At the GGA-PBEsol level, interstitial As in wurtzite GaN [P63mc] (charge +3) shows a separation between arsenic and its 4th closest neighboring gallium atom of 2.56 Å.